Simulation summary

the step from cyclo[CCHCHCHCHCH]* and O* (initial state) to cyclo[CCCHCHCHCH]* and OH* (final state) on the Rh(111) facet was studied in rev-vdW-DF2, where its r(C···H) of the scissile bond in the transition structure equals 1.58 Å, its transition-state H–O distance for the bond being formed equals 1.09 Å, its ν‡ (magnitude of the imaginary frequency, fixed slab) equals 394 cm-1, its q_ads(TS), net Bader charge equals -0.84 e and its zero-point energy contribution to the forward activation barrier equals -0.14 eV.

Within rev-vdW-DF2, the reaction CCCH2O* + O* → CCCHO* + OH* on Cu(111) is found to have a r(C···H) of the scissile bond in the transition structure of 1.33 Å, a transition-state H–O distance for the bond being formed of 1.32 Å, a ν‡ (magnitude of the imaginary frequency, fixed slab) of 1341 cm-1, a q_ads(TS), net Bader charge of -1.79 e and a zero-point energy contribution to the forward activation barrier of -0.14 eV.

the reaction MoH2Cp2* → MoH2(cyclo[CCHCHCHCH])(Cp)* + H* on Mo(110) precovered with 11.4 O per nm² (1.75 nm² cell) was studied in rev-vdW-DF2 (remark: the layer has a lower arrangement that the search missed; the barrier may be far too high, as the path may not begin at the reactant's lowest pose; the layer rearranges into a higher form than its reference, and a lower one may exist), where its r(C···H) of the scissile bond in the transition structure equals 1.38 Å, its ν‡ (magnitude of the imaginary frequency, fixed slab) equals 755 cm-1, its q_ads(TS), net Bader charge equals -0.20 e and its zero-point energy contribution to the forward activation barrier equals -0.14 eV.

Within rev-vdW-DF2, the reaction CH3C(CH)CC(CH2)CH3* → CH3C(CH)CC(CH)CH3* + H* on Ru(10-11) is found to have a r(C···H) of the scissile bond in the transition structure of 1.54 Å, a ν‡ (magnitude of the imaginary frequency, fixed slab) of 825 cm-1, a q_ads(TS), net Bader charge of -0.92 e and a zero-point energy contribution to the forward activation barrier of -0.14 eV.

Within rev-vdW-DF2, the reaction CH3N* → CH2N* + H* on Hf/N-terminated HfN(100) (remark: the program warned about an electronic state) is found to have a r(C···H) of the scissile bond in the transition structure of 1.66 Å, a ν‡ (magnitude of the imaginary frequency, fixed slab) of 564 cm-1, a q_ads(TS), net Bader charge of -1.11 e and a zero-point energy contribution to the forward activation barrier of -0.16 eV.

the reaction C₂H₅(a) → CH₃CH(a) + H(a) on IrSi(011), Si termination, b < a < c axis convention was studied in rev-vdW-DF2, where its r(C···H) of the scissile bond in the transition structure equals 1.67 Å, its ν‡ (magnitude of the imaginary frequency, fixed slab) equals 644 cm-1, its q_ads(TS), net Bader charge equals -0.62 e and its zero-point energy contribution to the forward activation barrier equals -0.13 eV.

the surface reaction CH₂CCCCH₂_ads → CH₂CCCCH_ads + H_ads on CoSi₂(110), Co/Si termination was studied in rev-vdW-DF2, where its r(C···H) of the scissile bond in the transition structure equals 1.73 Å, its ν‡ (magnitude of the imaginary frequency, fixed slab) equals 742 cm-1, its q_ads(TS), net Bader charge equals -2.70 e and its zero-point energy contribution to the forward activation barrier equals -0.12 eV.

the surface reaction Rh(CH₂CHCH₂)₂_ads → Rh(CH₂CHCH₂)(CH₂CHCH)_ads + H_ads on RhAl(110), Al/Rh termination was studied in rev-vdW-DF2, where its r(C···H) of the scissile bond in the transition structure equals 1.56 Å, its ν‡ (magnitude of the imaginary frequency, fixed slab) equals 749 cm-1, its q_ads(TS), net Bader charge equals -1.09 e and its zero-point energy contribution to the forward activation barrier equals -0.10 eV.

the H-transfer step from adsorbed CCHCHCHC to the Ni(111) surface, CCHCHCHC* → CCHCCHC* + H* was studied in rev-vdW-DF2, where its r(C···H) of the scissile bond in the transition structure equals 1.69 Å, its ν‡ (magnitude of the imaginary frequency, fixed slab) equals 826 cm-1, its q_ads(TS), net Bader charge equals -1.09 e and its zero-point energy contribution to the forward activation barrier equals -0.18 eV.

Within rev-vdW-DF2, *CH₃CH(CH₃)NC(CH₃)(O)NCH(CH₃)CH₃ + *O → *CH₃CH(CH₃)NC(CH₃)(O)NC(CH₃)CH₃ + *OH on Co(0001) is found to have a r(C···H) of the scissile bond in the transition structure of 1.51 Å, a transition-state H–O distance for the bond being formed of 1.25 Å, a ν‡ (magnitude of the imaginary frequency, fixed slab) of 1508 cm-1, a q_ads(TS), net Bader charge of -2.14 e and a zero-point energy contribution to the forward activation barrier of -0.19 eV.

the reaction Ir(acac)3* → Ir(CH3C(O)CC(CH3)O)(acac)2* + H* on Ir(111) precovered with 11.2 Al per nm² (1.61 nm² cell, acac: acetylacetonate) was studied in rev-vdW-DF2 (remark: the surface itself rearranges; the layer rearranges into a higher form than its reference, and a lower one may exist; the search may have missed a lower arrangement of the layer), where its r(C···H) of the scissile bond in the transition structure equals 1.71 Å, its ν‡ (magnitude of the imaginary frequency, fixed slab) equals 1267 cm-1 and its q_ads(TS), net Bader charge equals -5.43 e.

*CH₃C → *CH₂C + *H on C54-TiSi₂(111) (Si-terminated) was studied in rev-vdW-DF2, where its r(C···H) of the scissile bond in the transition structure equals 1.61 Å, its ν‡ (magnitude of the imaginary frequency, fixed slab) equals 881 cm-1, its q_ads(TS), net Bader charge equals -1.87 e and its zero-point energy contribution to the forward activation barrier equals -0.11 eV.

Within rev-vdW-DF2, the reaction C2H2* → CHC* + H* on Al-terminated θ-CuAl2(001) precovered with 13.7 O per nm² (1.46 nm² cell) (remark: the layer has a lower arrangement that the search missed; the surface itself rearranges; counts from the reactant's rearranged layer; may include a further rebuilding of the surface) is found to have a r(C···H) of the scissile bond in the transition structure of 1.74 Å, a ν‡ (magnitude of the imaginary frequency, fixed slab) of 487 cm-1, a q_ads(TS), net Bader charge of -1.58 e and a zero-point energy contribution to the forward activation barrier of -0.16 eV.

the surface reaction CH₃CC_ads → CH₂CC_ads + H_ads on CoSi(100), Co/Si termination was studied in rev-vdW-DF2, where its r(C···H) of the scissile bond in the transition structure equals 1.76 Å, its ν‡ (magnitude of the imaginary frequency, fixed slab) equals 608 cm-1, its q_ads(TS), net Bader charge equals -1.26 e and its zero-point energy contribution to the forward activation barrier equals -0.16 eV.

Within rev-vdW-DF2, CH₂CH(a) → C₂H₂(a) + H(a) on the Si-terminated (110) face of Mo₃Si is found to have a r(C···H) of the scissile bond in the transition structure of 1.72 Å, a ν‡ (magnitude of the imaginary frequency, fixed slab) of 738 cm-1, a q_ads(TS), net Bader charge of -1.35 e and a zero-point energy contribution to the forward activation barrier of -0.17 eV.

Within rev-vdW-DF2, the reaction Ti(CH3CH(CH3)O)* → Ti(CH3C(CH3)O)* + H* on Al-terminated γ-TiAl(110) (remark: the barrier may be too low, as DFT didn't follow the whole path) is found to have a r(C···H) of the scissile bond in the transition structure of 1.60 Å, a ν‡ (magnitude of the imaginary frequency, fixed slab) of 787 cm-1, a q_ads(TS), net Bader charge of -0.39 e and a zero-point energy contribution to the forward activation barrier of -0.18 eV.

the reaction Ni(dmap)* → Ni(CH3N(CH3)CH2C(CH3)O)* + H* on Ni/Si-terminated NiSi(010) (axes b < a < c) (dmap: 1-dimethylamino-2-propoxide) was studied in rev-vdW-DF2 (remark: the barrier may be too low, as DFT didn't follow the whole path), where its r(C···H) of the scissile bond in the transition structure equals 1.69 Å, its ν‡ (magnitude of the imaginary frequency, fixed slab) equals 529 cm-1, its q_ads(TS), net Bader charge equals -0.83 e and its zero-point energy contribution to the forward activation barrier equals -0.21 eV.

the decomposition of adsorbed C₂H₅ to adsorbed CH₃CH and adsorbed H on the silicon-terminated (10-11) face of hexagonal MoSi₂ was studied in rev-vdW-DF2, where its r(C···H) of the scissile bond in the transition structure equals 1.66 Å, its ν‡ (magnitude of the imaginary frequency, fixed slab) equals 891 cm-1, its q_ads(TS), net Bader charge equals -1.00 e and its zero-point energy contribution to the forward activation barrier equals -0.15 eV.

the surface reaction CH₃N(CH)CH₂CH₂N(CH₃)CH₃_ads → CH₃N(CH)CH₂CH₂N(CH₂)CH₃_ads + H_ads on CoAl(110), Al/Co termination was studied in rev-vdW-DF2, where its r(C···H) of the scissile bond in the transition structure equals 1.50 Å, its ν‡ (magnitude of the imaginary frequency, fixed slab) equals 857 cm-1, its q_ads(TS), net Bader charge equals -0.78 e and its zero-point energy contribution to the forward activation barrier equals -0.14 eV.

dissociation of adsorbed CH into C* and H* on W(110) was studied in rev-vdW-DF2, where its r(C···H) of the scissile bond in the transition structure equals 1.58 Å, its ν‡ (magnitude of the imaginary frequency, fixed slab) equals 1037 cm-1, its q_ads(TS), net Bader charge equals -1.28 e and its zero-point energy contribution to the forward activation barrier equals -0.13 eV.

Within rev-vdW-DF2, bond scission in C₂H₄* yielding CH₂CH* + H* on Si-terminated TiSi(210) (axes chosen so that b < c < a) is found to have a r(C···H) of the scissile bond in the transition structure of 1.48 Å, a ν‡ (magnitude of the imaginary frequency, fixed slab) of 791 cm-1, a q_ads(TS), net Bader charge of -1.17 e and a zero-point energy contribution to the forward activation barrier of -0.10 eV.

the reaction Ni(tmeda)Cl2* → Ni(CH3N(CH3)CH2CHN(CH3)CH3)Cl2* + H* on Al/Ni-terminated NiAl(110) precovered with 6.1 Cl per nm² (1.64 nm² cell, tmeda: tetramethylethylenediamine) was studied in rev-vdW-DF2 (remark: the layer rearranges into a higher form than its reference, and a lower one may exist; the search may have missed a lower arrangement of the layer), where its r(C···H) of the scissile bond in the transition structure equals 2.04 Å, its ν‡ (magnitude of the imaginary frequency, fixed slab) equals 333 cm-1, its q_ads(TS), net Bader charge equals -0.41 e and its zero-point energy contribution to the forward activation barrier equals -0.26 eV.

the reaction N(CH3)2* → CH3NCH2* + H* on N/Ti-terminated TiN(100) was studied in rev-vdW-DF2 (remark: the saddle has no imaginary mode on a rigid slab), where its r(C···H) of the scissile bond in the transition structure equals 2.22 Å, its q_ads(TS), net Bader charge equals -0.57 e and its zero-point energy contribution to the forward activation barrier equals -0.12 eV.